Simulation summary

1. clean mixed-dimer InP(001)-(2×4) surface, reaction Ga(CH3)3(g) → Ga(CH3)2* + CH3* (dissociative adsorption; Ga(CH3)2 goes to the P atom and CH3 to the In atom) at the two atoms of one dimer (bare In and bare P), in-plane supercell area 2.77 nm²: r2SCAN+rVV10 zero-point correction to E_ads before reaction 0.02 eV, ZPE correction to the reaction energy, separated reactants → product 0.03 eV
2. amorphous Al2O3 with 7.2 OH per nm², etch step *Al + *OH + HBr(g) → *Al-Br + H2O(g) (HBr turning OH into H2O), 1.11 nm² cell: r2SCAN+rVV10 (remark: one patch of a glass that a learned potential made; the surface is metastable, as it has a lower form) ΔZPE of adsorption before reaction 0.05 eV
3. aminated monoclinic HfO2(001), with 3.8 bridging NH2 and 3.8 bridging OH per nm², etch step *Hf + *NH2 + HF(g) → *Hf-F + NH3(g) (HF turning NH2 into NH3), 1.06 nm² cell: r2SCAN+rVV10 (remark: the surface is metastable, as it has a lower form) ΔZPE of adsorption before reaction 0.07 eV, zero-point contribution to the reaction energy with reactants and products both at infinite separation 0.00 eV
4. otherwise H-covered Si(001)-2×1 with rebonded SB steps, reaction Si2Cl6(g) → Si2Cl5* + Cl* (dissociative adsorption) at two neighbouring rebonded atoms at a step's foot (bare Si and bare Si), 4.73 nm² cell: r2SCAN+rVV10 zero-point correction to E_ads before reaction 0.01 eV, ZPE correction to the reaction energy, separated reactants → product 0.03 eV
5. amorphous Si₃N₄ surface terminated with 4.3 NH₂ and 4.3 NH per nm², etch step (*N)3Si(NH2) + HF(g) → (*N)2SiF(NH2) + *NH (HF breaking the Si-N back bond), Si site with initial Si-N bond lengths of 1.72, 1.75, 1.77 and 1.77 Å, cleavage of the 1.77 Å bond, 1.16 nm² surface cell: r2SCAN+rVV10 (remark: one patch of a glass that a learned potential made; one site of one small amorphous model; the surface is metastable, as it has a lower form) ΔZPE for reactant adsorption 0.09 eV
6. hydroxylated anatase TiO2(001), with 4.7 terminal OH per nm², reaction O-Ti(OiPr)3* + H2O → O-Ti(OH)(OiPr)2* + iPrOH (co-reactant's ligand exchange; following O-H* + Ti(OiPr)4 → O-Ti(OiPr)3* + iPrOH; the grafted Ti is bonded to one O and one OH of the surface), 1.28 nm² cell: r2SCAN+rVV10 zero-point correction to E_ads before reaction 0.11 eV
7. bare Pt(111), reaction H2 → H* + H* (dissociative adsorption), 1.07 nm² cell: r2SCAN+rVV10 (remark: its electronic state is in doubt) zero-point correction to E_ads before reaction 0.02 eV, ZPE correction to the reaction energy, separated reactants → product 0.07 eV
8. a-InGaZnO₄, surface OH number density = 6.9 per nm², etch step *Ga + *OH + HCl(g) → *Ga-Cl + H2O(g) (HCl turning OH into H2O, with its Cl going to Ga), 1.16 nm² slab cell: r2SCAN+rVV10 (remark: one patch of a glass that a learned potential made; the surface is metastable, as it has a lower form) ΔZPE of adsorption before reaction 0.05 eV, zero-point contribution to the reaction energy with reactants and products both at infinite separation 0.05 eV
9. GaN(0001), with three Cl for every four top Ga atoms, etch step *GaCl + HCl(g) → *GaCl-Cl + H (on 1 N) (HCl splitting its H-Cl bond), at a site where one N atom starts bonded to Ga at 1.93, Ga at 1.94, Ga at 1.95, Ga at 1.98 Å, 1.05 nm² cell: r2SCAN+rVV10 (remark: the polar slab has an unscreened field) ΔZPE of adsorption before reaction 0.03 eV, ZPE correction to the reaction energy (separated reactants → product) 0.16 eV
10. hydrogen-covered Si₀.₅Ge₀.₅ (001) surface with 2×1 periodicity, apart from the reaction site, with in-plane lattice constrained to silicon (ε = −2.0%), reaction Ge2H6(g) → GeH3* + GeH3* (dissociative adsorption) at the two atoms of one dimer (bare Si and bare Si), in-plane supercell area 2.36 nm²: r2SCAN+rVV10 (remark: one random arrangement of the alloy) zero-point correction to E_ads before reaction 0.01 eV, ZPE correction to the reaction energy, separated reactants → product 0.03 eV
11. clean Ru(0001), reaction EtSH → SEt* + H* (dissociative adsorption), in-plane supercell area 1.01 nm²: r2SCAN+rVV10 zero-point correction to E_ads before reaction 0.05 eV, ZPE correction to the reaction energy, separated reactants → product -0.01 eV
12. OH-terminated α-cristobalite SiO₂(101), 4.9 single SiOH/nm², reaction O-H* + Sn(tBu)(NMe2)3 → O-Sn(tBu)(NMe2)2* + HNMe2 (first ligand exchange), in-plane supercell area 1.63 nm²: r2SCAN+rVV10 zero-point correction to E_ads before reaction 0.02 eV, ΔE_ZPE of the overall reaction, from separated reactants to separated products 0.01 eV
13. bare W(110), reaction RuCp2 → Ru(C5H5)* + C5H5* (dissociative adsorption), 1.13 nm² cell: r2SCAN+rVV10 zero-point correction to E_ads before reaction -0.13 eV, ZPE correction to the reaction energy, separated reactants → product -0.12 eV
14. clean Mo(110), etch step CH3Cl(g) → CH3 (on 3 Mo) + Cl (on 3 Mo) (CH3Cl breaking its C-Cl bond), 1.12 nm² slab cell: r2SCAN+rVV10 ΔZPE of adsorption before reaction 0.02 eV, ZPE correction to the reaction energy (separated reactants → product) -0.08 eV
15. hydroxylated wurtzite ZnO(10-10), with 3.0 terminal OH, 3.0 bridging OH and 3.0 H2O per nm², reaction O-H* + ZrCl4 → O-ZrCl3* + HCl (first ligand exchange), 1.34 nm² cell: r2SCAN+rVV10 (remark: other bonds change too) zero-point correction to E_ads before reaction 0.01 eV, ΔE_ZPE of the overall reaction, from separated reactants to separated products -0.08 eV
16. hydroxylated monoclinic ZrO2(-111), with 4.5 bridging OH per nm², etch step HF(g) → F (on 1 Zr) + H (on 1 O) (HF splitting its H-F bond, starting over Zr and O), A_cell = 1.33 nm²: r2SCAN+rVV10 ΔZPE for reactant adsorption 0.07 eV, zero-point energy correction to the reaction energy relative to the separated reactants 0.12 eV